Computed values

In3Sb3SeS8 (Cm); PBE+D3(BJ); S–neighbour distance averaged over the 3 closest atoms: 2.664 Å